Formula & Symmetry & Theory & Net moment [μB per atom] \\
\hline
BaCr4InO7 & F-43m & DFT-r2SCAN & 1.0 \\